Computed values

| Compound | Symmetry | System | Theory | Result |
|---|---|---|---|---|
| CrVO4-III | - | temperature: 300 | r²SCAN+U | four-phonon scattering fraction for heat-carrying modes at room temperature from the Boltzmann transport equation with r2SCAN+U 3.3 %; MFP above which phonons contribute half of κL at room temperature from the Boltzmann transport equation with r²SCAN+U 76.6 nm |
| Li2Sn2S3 | #12 | - | HSE06 | calculated band gap Eg 0.7 eV |
| BaCa2Y6O12 | #174 | - | PBE0 | calculated band gap Eg 5.3 eV |
| La2Si3O9 | #176 | - | MPB, on r²SCAN with the gap of HSE06 | min. wavelength for anomalous dispersion (negative β2) in a waveguide 615 nm |
| Mo3B2 | #127 | - | r2SCAN | formation energy -0.4 eV/atom |
| Na2PdO2 | #71 | - | strained cells' stresses (r²SCAN+rVV10) | longitudinal (P-wave) modulus fed into AMSET 116 GPa |
| Sr5Bi2Sb2 | #64 | - | r2SCAN | theoretical density 5.51 g/cm^3; signed distance to the hull of all other phases (positive above) 8 meV/atom; cohesion energy 3.23 eV/atom |
| Sc3PbS | #62 | - | r2SCAN | bulk modulus K 79 GPa |